{"compound": "β-Si3N4(0001) termination carrying 6.0 NH2 + 6.0 NH per nm²", "system": "N atom (in C5H15N2Si; bonded to 2 C and Si; one of 2 alike) of the adsorbed product of the step N-H* + SiMe2(NMe2)2 → N-SiMe(NMe2)2* + CH4, coverage 0.67 per nm²", "method": "r2SCAN on r2SCAN+rVV10 geometries", "remark": "the product may have lower forms", "N Bader charge (ground state) [e]": -1.53, "Bader charge of N with the core hole (hole charge included) [e]": -1.31, "change in adsorbate Bader electron population from the ground state to the core-hole state (overestimates electron transfer)": 0.10, "range of initial-state N 1s core-level shifts among like atoms (max − min) [eV]": 0.22}